{"compound": "β-titanium tribromide", "space_group": "P63/mcm", "method": "r2SCAN+U+rVV10 shifted to the HSE06 gap", "long-wavelength refractive index": 2.08, "high-frequency dielectric constant": 4.34, "n(589 nm)": 2.19, "long-wavelength birefringence": 0.171, "birefringence (λ = 589 nm)": 0.211, "direct optical absorption onset E_onset at 1 μm⁻¹ [eV]": 2.50}
{"compound": "O3-potassium chromium disulfide", "method": "r2SCAN shifted to the HSE06 gap", "long-wavelength refractive index": 2.44, "high-frequency dielectric constant": 5.97, "n(589 nm)": 2.65, "long-wavelength birefringence": 0.239, "birefringence (λ = 589 nm)": 0.331, "direct optical absorption onset E_onset at 1 μm⁻¹ [eV]": 2.91}
{"compound": "KSnS4", "space_group": "P21/c", "method": "r2SCAN+rVV10 shifted to the HSE06 gap", "long-wavelength refractive index": 2.28, "high-frequency dielectric constant": 5.21, "n(589 nm)": 2.45, "long-wavelength birefringence": 0.195, "birefringence (λ = 589 nm)": 0.238, "direct optical absorption onset E_onset at 1 μm⁻¹ [eV]": 2.55}
{"compound": "TiTa2O6", "space_group": "P42/mnm", "method": "r2SCAN+U shifted to the HSE06 gap", "long-wavelength refractive index": 2.92, "high-frequency dielectric constant": 8.52, "n(589 nm)": 2.35, "long-wavelength birefringence": 0.287, "birefringence (λ = 589 nm)": 0.601, "direct optical absorption onset E_onset at 1 μm⁻¹ [eV]": 0.94}